{"formula": "amorphous HfO2 with 6.7 OH per 100 Å² of surface", "case": "reaction C5H10F3OSi* + H* → C5H11F3OSi at a full inhibitor layer of (dimethylamino)dimethyl(3,3,3-trifluoropropyl)silane (bound by SiMe2(C2H4CF3)(NMe2) + H* → SiC5H10F3* + C2H7N; 1.7 per nm²), A = 1.19 nm² per cell", "xc": "transition-state theory on rev-vdW-DF2//r2SCAN+rVV10", "remark": "r2SCAN+rVV10 missed its lab check on layers' densities and losses; one patch of a glass that a learned potential made", "log10 of the net rate per site in s⁻¹, ignoring competing reactions (150 °C)": -3.5, "log10 of the net rate per site in s⁻¹, ignoring competing reactions (250 °C)": 0.9, "log10 of the net rate per site in s⁻¹, ignoring competing reactions (350 °C)": 3.8, "log10 of the net rate per site in s⁻¹, ignoring competing reactions (450 °C)": 5.9}
{"formula": "pristine TiN(100)", "case": "reaction HfCl4 → HfCl3* + Cl* at a full inhibitor layer of pyridine (bound by pyridine → C5H4N* + ½ H2; 4.5 per nm²), 10 Pa gas pressure, 1.78 nm² cell", "xc": "transition-state theory on rev-vdW-DF2//r2SCAN+rVV10", "remark": "not checked against measurements; from a constrained structure, not a true saddle; other bonds change too; the inhibitors move aside, over an unknown barrier; the product can fall back, so it assumes a further step that takes 1 s; the top may be a constrained point on the way into the layer; the top may be too high; with estimated vibrations", "log10 of the net rate per site in s⁻¹, ignoring competing reactions (150 °C)": -19.9}